1. La₃ZnN₃ [No. 123]: HSE06 (remark: doubtful: it includes the strain energy of another functional's geometry) ΔHf -1.08 eV/atom
2. TiPdSn [No. 194]: SCAN+rVV10 ΔHf -0.62 eV/atom
3. Y3IrNi2Al3 [P-62m]: PBEsol ΔHf -0.68 eV/atom
4. MgCdZn2S4 [Amm2]: MACE-MPA-0+D3(BJ) (machine-learned potential) ΔHf -0.97 eV/atom
5. Sn₄S₅Se₃ [No. 6]: rVV10 ΔHf -0.42 eV/atom
6. SrYAlGa₃ [No. 160]: PBEsol ΔHf -0.48 eV/atom
7. Ta₃NbAs₄O₄ [No. 1]: r²SCAN ΔHf -1.40 eV/atom
8. Mg₄S₂SeTe [No. 121]: PBEsol ΔHf -1.19 eV/atom
9. RbZnAs [No. 129]: r2SCAN+rVV10 (remark: doubtful: it includes the strain energy of another functional's geometry) ΔHf -0.53 eV/atom
10. LiCd₂InSe₄ [No. 121]: PET-MAD-S 1.6+D3(BJ) (machine-learned potential) ΔHf -0.90 eV/atom
11. WRh₂Cu [No. 47]: HSE06 ΔHf -0.19 eV/atom
12. Be₅STe₄ [No. 44]: r²SCAN ΔHf -0.57 eV/atom
13. Rh₂CuAl₃ [No. 164]: PBEsol ΔHf -0.77 eV/atom
14. ZnBiS₂I [No. 12]: r²SCAN ΔHf -0.59 eV/atom
15. BePbS₂ [No. 26]: PBEsol ΔHf -0.67 eV/atom
16. CdZn₄S₄Te [No. 160]: MACE-MPA-0 (machine-learned potential) ΔHf -0.67 eV/atom